ZnBeSi2N4 [I-4] was studied in r2SCAN meta-GGA, where its elongation of the Wulff polyhedron equals 1.03, its particle flatness (Wulff model) equals 1, its proportion of the equilibrium particle surface occupied by the dominant facet type equals 62 %, its weighted surface energy of the Wulff shape equals 2.50 J m⁻², its formation energy of a 5 nm nanoparticle equals -0.942 eV atom⁻¹ and its sphericity of the Wulff shape equals 0.913.

Within r2SCAN+U, FeAs2O6 [P-31m] is found to have a formation energy of -1.50 eV atom⁻¹.

cubic Zn3Ni20B6 [Fm-3m, no. 225] was studied in r2SCAN meta-GGA, where its magnetization M equals 0.00 μB/atom.

Within r2SCAN+rVV10, the (001) surface of Hf5Co2Te2 [Cmcm] (no spin) is found to have an E_surf of 0.86 J m⁻².

Within r2SCAN meta-GGA, the (20-21) surface plane of hexagonal Al2Nb3HfC2 [P63/mmc, no. 194] is found to have an E_surf of 2.29 J m⁻².

Within r2SCAN meta-GGA, tetragonal Au3PdSr2Ba8O16 [P-4m2, no. 115] is found to have a formation energy of -2.10 eV atom⁻¹.

double perovskite WCa3O6 was studied in r2SCAN+rVV10, where its energy of the self-trapped electron level below the conduction band edge equals 1.41 eV, its EST (electron) equals 0.44 eV and its small electron polaron binding energy on a metal or metalloid site equals 0.44 eV.

tetragonal Al16CdMg7Ge8N32 [I-42m, no. 121] was studied in r2SCANh, where its calculated band gap equals 4.44 eV.